Compound; Symmetry; Functional; Remark; Result
Zn3IrLa4; P4/mmm, no. 123; PET-OMat-S (machine-learned potential); -; bulk modulus K 55 GPa
thenardite-type Cd2SiO4; -; DFT-r2SCAN; without LO-TO splitting; top zone-centre optical mode 935 cm⁻¹
arsenopyrite-type FeAsTe; -; DFT-r2SCAN; -; computed band gap 0.93 eV
Cu2NiPt; I4/mmm, no. 139; PET-OMat-S (machine-learned potential); -; lowest optical phonon frequency at Γ (imaginary shown as negative) 130.8 cm⁻¹